## Ruddlesden-Popper Sr3Ti2O7 with Sr-site Ca substitution (x = 4/2 per formula unit), lowest arrangement found, stress-free, space group Cmc21, the ideal Ruddlesden-Popper cell's axes a ≤ b
LDA results
remark: not checked against measurements; the cell is polar, so this may be a frozen ferroelectric's response; includes local shifts around the defects
polarization P from ionic displacements and formal charges: 14.3 μC/cm²

## rutile TiO2 with 2 Ti replaced by In and 1 by W in a supercell of 8 formula units, most stable configuration found, fully relaxed cell, orthorhombic Imm2, parent rutile axes with a ≤ b
LDA results
remark: not checked against measurements; the cell is polar, so this may be a frozen ferroelectric's response; undoped rutile TiO2 comes out much too soft; includes local shifts around the defects
polarization P from ionic displacements and formal charges: 13.0 μC/cm²

## perovskite-phase SrTiO3 with Ca occupying 7 of the Sr sites in 8 formula units, one stress-free SQS supercell, Pm symmetry, a_pc ≤ b_pc ≤ c_pc
PBEsol results
remark: not checked against measurements; functionals disagree on how polar it is; the cell is polar, so this may be a frozen ferroelectric's response; omits the quantum motion that keeps real SrTiO3 non-polar; includes local shifts around the defects
polarization P from ionic displacements and formal charges: 7.2 μC/cm²

## perovskite-phase SrTiO3 with Ca occupying 1 of the Sr sites in 8 formula units, stress-free, space group P1, pseudocubic axes a ≤ b ≤ c
r2SCAN+rVV10 results
remark: not checked against measurements; functionals disagree on whether it's polar; the cell is polar, so this may be a frozen ferroelectric's response; omits the quantum motion that keeps real SrTiO3 non-polar; includes local shifts around the defects
polarization P from ionic displacements and formal charges: 8.8 μC/cm²

## perovskite-structured BaTiO3, (001) layer biaxially strained by -2%, P4mm space group, pseudocubic a axis no longer than b
PBEsol results
remark: not checked against measurements; the cell is polar, so this may be a frozen ferroelectric's response
polarization P from ionic displacements and formal charges: 25.7 μC/cm²

## SrTiO3/SrSnO3 superlattice (perovskite structure, (001) orientation), P1 structure at zero stress, 1 + 1 cation planes per period, a ≤ b (pseudocubic)
LDA results
remark: not checked against measurements; functionals disagree on how polar it is; the cell is polar, so this may be a frozen ferroelectric's response; its symmetry isn't settled; omits the quantum motion that keeps real SrTiO3 non-polar
polarization P from ionic displacements and formal charges: 2.5 μC/cm²

## 8-formula-unit perovskite SrTiO3 cell containing 2 Nb in place of Ti and 1 vacant Sr site, lowest-energy configuration found, zero stress, space group P2, pseudocubic axes with a ≤ b ≤ c
LDA results
remark: not checked against measurements; the cell is polar, so this may be a frozen ferroelectric's response; omits the quantum motion that keeps real SrTiO3 non-polar; includes local shifts around the defects
polarization P from ionic displacements and formal charges: 10.1 μC/cm²

## rutile-structured TiO2 with Ca-for-Ti and F-for-O substitutions (1 and 2, respectively, per 8-f.u. supercell), minimum-energy configuration among those examined, no residual stress, sp. gr. P1, rutile parent-cell axes (a ≤ b)
LDA results
remark: not checked against measurements; the cell is polar, so this may be a frozen ferroelectric's response; undoped rutile TiO2 comes out much too soft; includes local shifts around the defects
polarization P from ionic displacements and formal charges: 15.7 μC/cm²

## In-doped anatase TiO2 with 1 In on the Ti sublattice and 1 Li at interstitial sites per 8 f.u., most stable configuration found, fully relaxed cell, Cm symmetry, parent anatase axes a ≤ b
r2SCAN+rVV10 results
remark: not checked against measurements; the cell is polar, so this may be a frozen ferroelectric's response; includes local shifts around the defects
polarization P from ionic displacements and formal charges: 4.7 μC/cm²

## TiO2 (anatase, 8 f.u.) with B on 1 of the Ti sites and F on 1 of the O sites, lowest-energy configuration found, zero stress, space group P1, axes of the ideal anatase cell with a ≤ b
LDA results
remark: not checked against measurements; the cell is polar, so this may be a frozen ferroelectric's response; includes local shifts around the defects
polarization P from ionic displacements and formal charges: 22.6 μC/cm²

## perovskite-type CaTiO3 co-doped on the O sublattice with 1 N and 1 F per 8 formula units, lowest-energy configuration found, zero stress, space group P1, pseudocubic axes with a ≤ b ≤ c
PBEsol results
remark: not checked against measurements; functionals disagree on how polar it is; the cell is polar, so this may be a frozen ferroelectric's response; includes local shifts around the defects
polarization P from ionic displacements and formal charges: 7.5 μC/cm²

## Ruddlesden-Popper Sr2TiO4 with 1 Sr replaced by K and 1 Ti replaced by Ta per 4 formula units, lowest arrangement found, stress-free, space group Pmm2, the ideal Ruddlesden-Popper cell's axes a ≤ b
PBEsol results
remark: not checked against measurements; the cell is polar, so this may be a frozen ferroelectric's response; includes local shifts around the defects
polarization P from ionic displacements and formal charges: 2.8 μC/cm²

## Pb-doped rutile TiO2 with 2 Pb replacing Ti and 2 O vacancies per 8 formula units, most stable ordering identified (Cm), optimized at zero stress, undistorted rutile axes labeled so that a ≤ b
LDA results
remark: not checked against measurements; the rutile cell is probably only metastable; the rutile cell is partly reconstructed; the cell is polar, so this may be a frozen ferroelectric's response; undoped rutile TiO2 comes out much too soft; includes local shifts around the defects
polarization P from ionic displacements and formal charges: 39.3 μC/cm²

## perovskite BaTiO3 with 3 Ca for Ba in 8 formula units, one quasi-random cell, stress-free, space group Pmm2, pseudocubic axes a ≤ b ≤ c
LDA results
remark: not checked against measurements; the perovskite cell's tilts and polarity may come from its cation order; the cell is polar, so this may be a frozen ferroelectric's response; includes local shifts around the defects
polarization P from ionic displacements and formal charges: 30.7 μC/cm²

## rutile-structured TiO2 with Ti-site Zr substitution (5 in 8 f.u.), Imm2, one SQS realization at zero stress, a ≤ b in the ideal rutile setting
LDA results
remark: not checked against measurements; the cell is polar, so this may be a frozen ferroelectric's response; undoped rutile TiO2 comes out much too soft; includes local shifts around the defects
polarization P from ionic displacements and formal charges: 10.0 μC/cm²

## TiO2 (anatase, 16 f.u.) with La on 1 of the Ti sites and F on 1 of the O sites, stress-free Pm cell, most stable ordering found, in the frame of the ideal anatase cell with a ≤ b
PBEsol results
remark: not checked against measurements; the cell is polar, so this may be a frozen ferroelectric's response; includes local shifts around the defects
polarization P from ionic displacements and formal charges: 2.9 μC/cm²